DFT results

We ran r2SCAN+rVV10 on α-quartz SiO2(0001) (9.7 geminal silanols per nm²) with adsorbed NF3 (coverage 0.70 per nm², intact) and found that its Q_Bader(adsorbate), net is -0.01 e and its vacuum level shift ΔE_vac due to adsorption is 0.02 eV. We ran G₀W₀@r2SCAN + r2SCAN relaxation energies on tin at the carbon position in 4H-SiC in P6_3mc, No. 186 (on the 2b site with 4 Si neighbours at a mean 1.88 Å) (remark: a charge may not be stable; an unsure finite-size correction; the host's gap may be too narrow; not converged with the cell's size; not checked against measurements) and found that its (3+/2+) thermodynamic transition level above the valence band edge is 0.18 eV. When Si–N bond cleavage in Si(CH3)(NH2)2-NHSiH3 (a cluster model of SiCN) by HF2⁻ in aqueous solution (3 further explicit waters, etchant at 1 mol/L, associative path) is calculated with ωB97M-V/C-PCM//B3LYP-D4 (remark: this method missed its lab check), the ΔG of the product complex vs. separated reactants (25 °C) is 2.4 kJ mol⁻¹. We ran HSE06 on r2SCAN geometries on an O atom (bonded to 1 In, 1 Ga and 2 Zn; 3.42 Å from the defect) at interstitial H (charge -1; as a hydroxyl; nearest metals Zn at 2.5 Å, In at 2.6 Å, In at 2.6 Å, Zn at 2.9 Å and Ga at 3.0 Å) in In-Ga-Zn oxide (amorphous, 2:2:1 metal atomic ratio) (remark: such values missed their lab check; a learned potential made the glass; metals trap two of the electrons, and in HSE06 such forms are almost never as stable as charge +1; includes a lasting rearrangement of the glass) and found that its ¹⁷O quadrupole coupling constant (C_Q) is 1.98 MHz. When an O atom (bonded to 1 In, 1 Ga and 1 Zn at 1.83 to 2.09 Å) in a-InGaZnO4 at a low density of 4.75 g/cm³ (defect-free, quenched sample 8) is calculated with HSE06 on r2SCAN geometries (remark: such values missed their lab check; a learned potential made the glass), the ¹⁷O quadrupole coupling constant (C_Q) is -3.42 MHz. We ran rev-vdW-DF2 on CO-covered Ir(111) (1.03 nm² cell) and found that its work function at a coverage of 13.6 per nm² is 6.37 eV, its mean Bader partial charge summed over each adsorbate, at 13.6 adsorbates per square nanometer is -0.13 e, its work function at a coverage of 15.5 per nm² is 6.28 eV and its mean Bader partial charge summed over each adsorbate, at 15.5 adsorbates per square nanometer is -0.12 e. When polar o-HfO2 with 6.25% of the cations replaced by Y and 1.56% of the O sites left vacant as compensation ((001) film at +2% biaxial strain, one quasi-random Hf30Y2O63 cell, single domain, axis 1 the long one and 3 along the polarization as counted from fluorite) is calculated with r2SCAN+rVV10 (remark: not checked against measurements), the stiffness coefficient C11 is 262 GPa, the stiffness coefficient C22 is 369 GPa, the stiffness coefficient C33 is 356 GPa, the stiffness coefficient C23 is 109 GPa, the stiffness coefficient C13 is 75 GPa and the stiffness coefficient C12 is 82 GPa. We ran r2SCAN+rVV10//rev-vdW-DF2 on MoO2F on the (321) surface of molybdenum (remark: the same calculation in rev-vdW-DF2 missed its lab check) and found that its adsorption energy E_ads (negative = bound) is -6.66 eV and its E_f (vs. Mo(s), HF(g), H2O(g), H2(g)) is -4.62 eV. When hexagonal wurtzite ZnO with 8.33% anion-site Se doping (stress-free, Zn48O44Se4 cell) is calculated with r2SCAN+rVV10 (remark: not checked against measurements), the electromechanical coupling coefficient k_t² is 7.3 %. When a bilayer of H-WSTe (Te-W-S from the bottom) on WSe2 sliding from AbA BaB to AbA CbC stacking (sites lettered from the bottom, anions in capitals, strained to a common lattice) is calculated with r2SCAN+rVV10 (remark: not checked against measurements), the a-axis lattice constant is 3.326 angstrom, the WSe2 layer strain (biaxial) is 0.68 %, the biaxial strain of the H-WSTe (Te-W-S from the bottom) layer is -0.72 %, the magnitude of the electrostatic potential step across a lone H-WSTe layer on this lattice is 1.475 V, the Δ(V_vac,top − V_vac,bottom) is 21.9 mV and the out-of-plane 2D switchable polarisation (magnitude of ΔP_z/2) is 0.097 pC/m. We ran optB88-vdW//r2SCAN+rVV10 on the reaction Hf(NEtMe)4 → HfC12H32N4* (in which the surface's N-Si bond parts; Hf(NEtMe)4 = tetrakis(ethylmethylamido)hafnium) on amorphous Si3N4 with 4.3 NH2 and 4.3 NH per 100 Å² of surface (2.33 nm² cell) (remark: not checked against measurements; its edge-sharing tetrahedra may be unusually reactive; one patch of a glass that a learned potential made; other bonds change too; the slab has a lower form) and found that its reaction energy from the separated reactants to the adsorbed products, with the surface annealed is -2.22 eV. We ran r2SCAN+SOC on Pd5CdP in P4/mmm, No. 123 (r2SCAN structure) and found that its v_F (Fermi-surface average) is 6.64 ×10⁵ m/s. When phosphorus at the oxygen position in monoclinic Ga2O3 (charge 0, spin 1/2, on the O site with 3 Ga at a mean 1.91 Å, about Cs symmetry, nucleus: Ga with 4 O at 1.84 to 1.87 Å, 3.06 Å from the atom with the most spin, mean of 2 alike) is calculated with PBEsol on HSE06 geometries (remark: this charge is never the stable one; the isotropic part lacks core polarization), the isotropic hf interaction constant a of ⁶⁹Ga is -18.7 MHz and the dipolar hyperfine coupling T(⁶⁹Ga) (A∥ = A_iso + 2T) is 1.35 MHz. We ran CCSD(T)//PBE0-D3(BJ) on the gas-phase reaction BiPhCl2 → BiCl2 + Ph (remark: not checked against measurements) and found that its reaction enthalpy for bond cleavage at 298 K is 251.3 kJ mol⁻¹. We ran DD-RSH-CAM on beryllium at the lead position in PbZrO3 in Pbam, No. 55 (on the 4g site with 4 O neighbours at a mean 2.50 Å) (remark: this charge state isn't settled) and found that its minimum Be–O interatomic distance in charge state +2 is 1.52 angstrom, its off-center distance of the Be dopant, charge state +2 is 1.87 angstrom, its minimum Be–O interatomic distance in charge state 0 is 1.54 angstrom, its off-center distance of the Be dopant, charge state 0 is 1.40 angstrom, its minimum Be–O interatomic distance in charge state -2 is 1.53 angstrom and its off-center distance of the Be dopant, charge state -2 is 1.56 angstrom. We ran transition-state theory on rev-vdW-DF2//r2SCAN+rVV10 on the reaction [Cl]* + Ru(EtCp)2 → EtCp* + [Cl]Ru(EtCp) (Ru(EtCp)2 = bis(ethylcyclopentadienyl)ruthenium) at a full inhibitor layer of trichloro(propyl)silane (bound by Si(nPr)Cl3 → SiC3H7Cl2* + Cl*; 2.0 per nm²), less one molecule per cell, on clean Cu(111) (1.48 nm² cell, gas at 10 Pa) (remark: not checked against measurements; a lower path may exist; from a constrained structure, not a true saddle; the products lie above the transition state; with estimated vibrations) and found that its log10 of the rate constant from the adsorbed state in s⁻¹ at 250 °C is -9.3. We ran ωB97M-V//ωB97X-D3(BJ) on the gas-phase dissociative ionization e⁻ + SeMe(SMe) → SeMe + SMe⁺ + 2 e⁻ (remark: not checked against measurements) and found that its minimum energy thermochemically required for the reaction at 0 K is 11.53 eV. When the reaction AlH2(EtCp)* → AlH2* + (EtCp)* on Al-terminated RuAl(100) is calculated with r2SCAN+rVV10//rev-vdW-DF2 (remark: this method puts whole depositions too far uphill), the ΔE of reaction with adsorbates at infinite separation is 0.50 eV. When a C atom (bonded to 2 H and 2 C; one of 2 alike) of intact adsorbed BuSH on pristine NiAl (110) facet (coverage 1.08 per nm²) is calculated with RPBE ΔSCF on r2SCAN+rVV10 geometries (remark: its lab check passed, but had no case like this; the hole is probably overscreened in this small cell), the carbon 1s electron binding energy below the Fermi level after calibration against a single experimental peak is 285.19 eV. When gold at the aluminum position in corundum (Al2O3) is calculated with hybrid DFT (HSE06) (remark: this charge state isn't settled), the minimum Au–O interatomic distance in charge state -1 is 2.03 angstrom, the off-center distance of the Au dopant, charge state -1 is 0.26 angstrom, the minimum Au–O interatomic distance in charge state -2 is 2.07 angstrom, the off-center distance of the Au dopant, charge state -2 is 0.68 angstrom, the minimum Au–O interatomic distance in charge state -4 is 2.28 angstrom and the off-center distance of the Au dopant, charge state -4 is 1.09 angstrom. We ran LDA on r2SCAN+rVV10 geometries on the 180° domain wall on (31-40) in wurtzite BN (an IDB* with a kink every 3½ cells, whose step moves those kinks, at -2% biaxial strain across the polar axis) (remark: not checked against measurements) and found that its σ_DW is 1054.7 mJ/m² and its energy barrier for domain-wall motion by one step, per unit area is 506.3 mJ/m². When an O atom (bonded to 3 Hf at 2.06 to 2.10 Å; 3.5 Å into the monoclinic HfO2(010) from the electrode's outer plane) in a stack of monoclinic HfO2(010) between Mo(110) electrodes is calculated with PBEsol ΔSCF on r2SCAN geometries (remark: atoms' shifts narrowly missed their lab check; one small model of the interface; the shift's zero is unsure by a few tenths of an eV), the O 1s XPS chemical shift referenced to the average binding energy of sites 3 to 5.5 Å from the metal in monoclinic HfO2(010) is -0.14 eV, the oxygen 1s chemical shift excluding final-state screening, referred to the average photoemission line in monoclinic-phase HfO2(010) between 3 and 5.5 Å from the metal is -0.01 eV and the contribution of final-state effects to the oxygen 1s core-level shift, measured from the mean line of atoms lying 3 to 5.5 Å from the metal in monoclinic HfO2(010) is -0.13 eV. We ran transition-state theory on r2SCAN+rVV10 on the reaction Si-N + H2O → Si-OH + H-N of one molecule with one Si-N bond in a-SiOCN containing 11 at.% H (Si40O40N18C10H14 cell) (at one 1.73 Å bond picked as typical, with the attacked Si bonded to 2 O, 1 N and 1 C, and the leaving N to 3 Si at angles of 116° and 118° to the bond) (remark: not checked against measurements; the glass is a bond-switching model; may be several orders of magnitude too high; the attacked bond doesn't fully break; a higher saddle may lie on the way; no tunnelling or back reaction) and found that its log10 rate coefficient (s⁻¹, molecule already at the bond, 25 °C) is -23.6 and its common logarithm of the rate per bond in s⁻¹ at sorption equilibrium with 1 bar of gas at 25 °C is -23.6. When vacancy-trapped chlorine in Pt in Fm-3m, No. 225 (Cl next to 9 Pt, including the vacancy's formation, Cl taken from Cl2 gas) is calculated with PBEsol on rescaled r2SCAN geometries (remark: not checked against measurements; run without spin, though r2SCAN would give the crystal moments), the E_sol (no ZPE) is 2.58 eV and the E_sol incl. r2SCAN ZPE is 2.60 eV. When the sublimation Cu2(C8H17N2O)2(s) → Cu2(C8H17N2O)2(g) (C8H17N2O has SMILES COC(=NC(C)C)[N-]C(C)C) (molecular crystal, space group P-1, 4 formula units per primitive cell) is calculated with rev-vdW-DF2 (remark: this method missed its lab check on differences between like compounds; this functional's sublimation energies depend on the pseudopotentials), the vibrationless sublimation energy Δ_subE at 0 K is 143.1 kJ mol⁻¹, the latent heat of sublimation at 298 K, estimated by subtracting 2RT from the static energy is 138.1 kJ mol⁻¹, the energy cost of breaking up the lattice into free molecules without geometry relaxation is 151.5 kJ mol⁻¹ and the energy change upon gas-phase geometry optimization of a molecule extracted from the crystal is -8.4 kJ mol⁻¹. We ran hybrid DFT (HSE06) on a vacancy of Zr in monoclinic ZrO2 in P21/c (in its lowest form at each charge) (remark: not checked against measurements) and found that its change in defect formation energy at -1.5% volumetric strain under hydrostatic deformation, charge state -4, Fermi level at the VBM is 166 meV, its change in defect formation energy at +1.5% volumetric strain under hydrostatic deformation, charge state -4, Fermi level at the VBM is -138 meV, its formation energy at -2% (001) biaxial strain relative to the unstrained crystal, charge state -4, Fermi level at the valence band maximum is 680 meV, its formation energy at +2% (001) biaxial strain relative to the unstrained crystal, charge state -4, Fermi level at the valence band maximum is -605 meV, its ΔE_f (q = -4, E_F = E_VBM) at -1% strain under uniaxial stress along [100] is 178 meV and its ΔE_f (q = -4, E_F = E_VBM) at +1% strain under uniaxial stress along [100] is -189 meV. We ran DFT (r2SCAN) on nickel-doped HfO2, antipolar orthorhombic phase (Pbca), 6.25% of cation sites doped, 3.12% of oxygen sites vacant as compensation (stress-free, one quasi-random Hf30Ni2O62 cell) (remark: not checked against measurements) and found that its energy relative to the polar orthorhombic Pca2_1 phase is -8.5 meV per formula unit. We ran HSE06 ΔSCF on a C atom (bonded to 3 Si at 1.78 to 1.79 Å; 2.1 Å from the defect's centre; 6.0 Å into the 4H-SiC from the interface at the C face (000-1) of 4H-SiC) at a Si vacancy (charge -3; spin moment 1 μB; 3.9 Å into the 4H-SiC from the interface at the C face (000-1) of 4H-SiC) in a stack of model 4 of SiO2 on polar 4H-SiC surfaces (remark: atoms' shifts narrowly missed their lab check; one small model of the interface; the mean of any spin-split line) and found that its E_B(C 1s) − ⟨E_B⟩(C 1s inside defect-free 4H-SiC) is -2.99 eV. We ran r2SCAN+rVV10 on a vacuum-separated HfO2 (-111) slab containing 5 cation layers and constructed from the monoclinic structure (space group P21/c) (with 2 × (O replaced by NH) on each face per 44 Å² cell) (remark: not checked against measurements) and found that its mean bond length in cation plane 1 from each surface, averaged over both sides is 2.134 angstrom, its mean bond length in cation plane 2 from each surface, averaged over both sides is 2.128 angstrom and its mean bond length in cation plane 3 from each surface, averaged over both sides is 2.124 angstrom. We ran hybrid DFT (HSE06) on tungsten at an interstitial site in HfZrO4 in P-1, No. 2 (an ordered alloy, with the pure elements as reservoirs) (remark: a lower state may be missing; a hybrid suits this metal reservoir poorly; not checked against measurements) and found that its defect formation energy at the valence band maximum (q = +1) is 2.86 eV and its defect formation energy at the valence band maximum (q = 0) is 7.16 eV. When P on O's site in bixbyite In2O3 in Ia-3 (charge +1, atom: In with 4 O at 2.09 to 2.18 Å and 1 P at 2.34 Å, 2.3 Å from the defect) is calculated with HSE06 ΔSCF on r2SCAN geometries (remark: such values missed their lab check, which had only other elements), the In 3d binding energy shift with respect to the corresponding site in the pristine bulk is 0.30 eV and the In 3d BE shift referenced to the mean over In sites in the pristine host is 0.31 eV. We ran RPBE//PBE0-D3(BJ) on the gas-phase reaction AlBr2I → AlBr2 + I (remark: not checked against measurements) and found that its ΔH_298K of reaction is 285.4 kJ mol⁻¹.